In2Ga2BSb5 (R3m) by GGA-PBEsol -> density of states within about 0.2 eV of the Fermi energy 0.097 states/eV per atom
Rh3Ni2 (R-3m) by r²SCAN -> density of states within about 0.2 eV of the Fermi energy 1.317 states/eV per atom, spin polarization ratio near the Fermi energy -20.07 %, maximum local spin moment 0.872 Bohr magnetons
Mn5Tl2Al (I4/mmm) by vdW-DF-cx (remark: not the ground state) -> density of states within about 0.2 eV of the Fermi energy 0.857 states/eV per atom, spin polarization ratio near the Fermi energy 3.89 %, maximum local spin moment 2.347 Bohr magnetons
BaCoGa6 (P4/mmm), at 15 GPa by r²SCAN -> density of states within about 0.2 eV of the Fermi energy 0.400 states/eV per atom